{"compound": "Mo(111) with adsorbed Al(CH3)3", "method": "detailed balance with unit sticking on optB88-vdW//rev-vdW-DF2", "remark": "the same calculation in rev-vdW-DF2 missed its lab check on binding energies; some starts fell apart, so it may be short-lived", "log10 of the thermal desorption rate constant k_des in s⁻¹ at 200 °C": -11.6, "log10 of the thermal desorption rate constant k_des in s⁻¹ at 300 °C": -6.2, "log10 of the thermal desorption rate constant k_des in s⁻¹ at 400 °C": -2.5}
{"compound": "CH3CH2I adsorbed on Ru(0001)", "method": "detailed balance with unit sticking on optB88-vdW//rev-vdW-DF2", "remark": "the same calculation in rev-vdW-DF2 missed its lab check on binding energies", "log10 of the thermal desorption rate constant k_des in s⁻¹ at 200 °C": 1.8, "log10 of the thermal desorption rate constant k_des in s⁻¹ at 300 °C": 4.3, "log10 of the thermal desorption rate constant k_des in s⁻¹ at 400 °C": 6.0}
{"compound": "Rh(211) with adsorbed CH2CHCCH", "method": "detailed balance with unit sticking on r2SCAN+rVV10//rev-vdW-DF2", "remark": "the same calculation in rev-vdW-DF2 missed its lab check on binding energies; the slab's lower magnetic state isn't used", "log10 of the thermal desorption rate constant k_des in s⁻¹ at 200 °C": -27.3, "log10 of the thermal desorption rate constant k_des in s⁻¹ at 300 °C": -19.2, "log10 of the thermal desorption rate constant k_des in s⁻¹ at 400 °C": -13.5}
{"compound": "SiCl3OH adsorbed on Si-terminated tetragonal MoSi2(112)", "method": "detailed balance with unit sticking on r2SCAN+rVV10//rev-vdW-DF2", "remark": "the same calculation in rev-vdW-DF2 missed its lab check on binding energies", "log10 of the thermal desorption rate constant k_des in s⁻¹ at 200 °C": 11.2, "log10 of the thermal desorption rate constant k_des in s⁻¹ at 300 °C": 12.1, "log10 of the thermal desorption rate constant k_des in s⁻¹ at 400 °C": 12.7}